When rock salt GaN with Zn on 37.5% of the cation sites and Mo on 12.5% of the cation sites (stress-free, one quasi-random Ga24Zn18Mo6N48 cell) is calculated with HSE06 on r²SCAN+rVV10 geometries (remark: not checked against measurements), the highest filled level relative to the wurtzite phase's (aligned at the anions) is -0.42 eV and the lowest empty level relative to the wurtzite phase's (aligned at the anions) is 0.77 eV.
We ran HSE06 on r²SCAN+rVV10 geometries on zinc blende AlN co-doped with 25% Mg and 25% Zr on the cation sites (zero external stress, random alloy modelled by one Al24Mg12Zr12N48 SQS) (remark: not checked against measurements) and found that its highest filled level relative to the wurtzite phase's (aligned at the anions) is 0.35 eV and its lowest empty level relative to the wurtzite phase's (aligned at the anions) is -0.83 eV.
We ran HSE06 on r²SCAN+rVV10 geometries on Al0.67Sc0.33N in the layered hexagonal phase constrained to stay flat, with As replacing 8.33% of the anions (zero external stress, random alloy modelled by one Al32Sc16N44As4 SQS) (remark: not checked against measurements) and found that its highest filled level relative to the wurtzite phase's (aligned at the anions) is 0.83 eV and its lowest empty level relative to the wurtzite phase's (aligned at the anions) is -0.07 eV.
We ran HSE06 on r²SCAN+rVV10 geometries on zinc blende AlN co-doped with 16.7% Be and 16.7% Ti on the cation sites (zero external stress, random alloy modelled by one Al32Be8Ti8N48 SQS) (remark: not checked against measurements) and found that its highest filled level relative to the wurtzite phase's (aligned at the anions) is -0.43 eV and its lowest empty level relative to the wurtzite phase's (aligned at the anions) is -0.13 eV.
We ran HSE06 on r²SCAN+rVV10 geometries on rs-AlN with 4.17 cation% Be and 4.17 cation% Zr (zero external stress, random alloy modelled by one Al44Be2Zr2N48 SQS) (remark: not checked against measurements) and found that its highest filled level relative to the wurtzite phase's (aligned at the anions) is 0.79 eV and its lowest empty level relative to the wurtzite phase's (aligned at the anions) is -0.27 eV.
When B/Gd co-substituted AlN in the layered hexagonal phase, kept flat, with cation-site fractions of 12.5% and 12.5%, respectively (zero external stress, random alloy modelled by one Al36B6Gd6N48 SQS) is calculated with HSE06 on r²SCAN+rVV10 geometries (remark: not checked against measurements; 4f levels left out), the highest filled level relative to the wurtzite phase's (aligned at the anions) is 0.47 eV and the lowest empty level relative to the wurtzite phase's (aligned at the anions) is -0.08 eV.
We ran HSE06 on r²SCAN+rVV10 geometries on zinc blende GaN with Be on 25% of the cation sites and Zr on 25% of the cation sites (stress-free, one quasi-random Ga24Be12Zr12N48 cell) (remark: not checked against measurements) and found that its highest filled level relative to the wurtzite phase's (aligned at the anions) is -0.29 eV and its lowest empty level relative to the wurtzite phase's (aligned at the anions) is -0.43 eV.